| compound | system | theory | remark | result |
|---|---|---|---|---|
| α-cristobalite SiO2(101) with 4.9 single silanols per nm² | reaction O-Si(SiCl3)Cl2* + tBuOH → O-Si(SiCl3)Cl(OtBu)* + HCl (co-reactant's ligand exchange; following O-H* + Si2Cl6 → O-Si(SiCl3)Cl2* + HCl; the grafted Si is bonded to one O of the surface; SiCl3 = trichlorosilyl), 1.63 nm² cell | r²SCAN+rVV10 | not checked against measurements | adsorption energy before reaction (negative if bound) -0.88 eV; reaction energy (from the separated reactants to the separated products) -0.36 eV; reaction energy (from the separated reactants to the adsorbed products, before desorption) -0.85 eV; desorption energy of the gaseous product 0.49 eV |
| pseudomorphic Ge₀.₈₇₅Sn₀.₁₂₅(001)-2×1 on the Ge lattice (−1.9% strain), with co-adsorbed H on sites surrounding the reaction site | reaction Si2H6(g) → SiH3* + SiH3* (dissociative adsorption) at the two atoms of one dimer (bare Ge and bare Ge), 2.56 nm² cell | r²SCAN+rVV10 | not checked against measurements; one random arrangement of the alloy | adsorption energy before reaction (negative if bound) -0.43 eV; reaction energy (from the separated reactants to the product) -2.01 eV |
| C(111):H diamond surface, one H per top C atom | etch step (*C)3CH + O(g) → (*C)3C• + OH(g) (O• taking H), 0.88 nm² cell | RPBE//r²SCAN+rVV10 | not checked against measurements; the gas has taken charge in one state, which semilocal DFT tends to put too low | adsorption energy before reaction (negative if bound) -0.42 eV |
| Si(111) surface with each topmost Si atom bonded to one H atom | etch step (*Si)GeBr3 + Br2(g) → *SiBr + GeBr4(g) (Br2 breaking the last Ge-Si back bond), 1.15 nm² cell | HSE06-D3(BJ)//r²SCAN+rVV10 | not checked against measurements | adsorption energy before reaction (negative if bound) -0.46 eV; reaction energy (from the separated reactants to the separated products) -1.67 eV |
| OH-terminated amorphous InGaZnO₄ (6.9 OH nm⁻²) | reaction O-H* + Zr(NEtMe)4 → O-Zr(NEtMe)3* + HNEtMe (first ligand exchange), 1.16 nm² cell | rev-vdW-DF2//r²SCAN+rVV10 | not checked against measurements; crowded by its periodic images; one patch of a glass that a learned potential made | adsorption energy before reaction (negative if bound) -2.11 eV |
| β-Si3N4(0001) with 6.0 OH and 6.0 NH per nm² | etch step (*N)2(*NH)SiF + HF(g) → (*N)(*NH)SiF2 + *NH (HF breaking the Si-N back bond (to *N), with a neighbouring group of the surface as the proton's relay), 1.50 nm² cell | r²SCAN+rVV10 | not checked against measurements; the surface is metastable, as it has a lower form | adsorption energy before reaction (negative if bound) -0.63 eV; reaction energy (from the separated reactants to the product) 0.10 eV; reaction energy (from the separated reactants to the product, at the best site found) -0.28 eV |
| otherwise H-covered 4H-SiC(0001) with bilayer steps | reaction H(g) + SiH2Cl* → SiH2* + HCl(g) (abstraction by a radical) at a surface C atom at a step's edge, a neighbouring C bears H, 2.62 nm² cell | RPBE//r²SCAN+rVV10 | not checked against measurements | adsorption energy before reaction (negative if bound) 0.03 eV; reaction energy (from the separated reactants to the separated products) -0.30 eV; reaction energy (from the separated reactants to the adsorbed products, before desorption) -0.28 eV; desorption energy of the gaseous product -0.02 eV |
| hydroxylated monoclinic ZrO2(001), with 7.5 bridging OH per nm² | reaction O-H* + AlCl3 → O-AlCl2* + HCl (first ligand exchange), 1.07 nm² cell | HSE06-D3(BJ)//r²SCAN+rVV10 | not checked against measurements | adsorption energy before reaction (negative if bound) -3.01 eV; reaction energy (from the separated reactants to the separated products) -2.10 eV; reaction energy (from the separated reactants to the separated products, at the best site found) -2.57 eV; reaction energy (from the separated reactants to the adsorbed products, before desorption) -2.62 eV; desorption energy of the gaseous product 0.53 eV |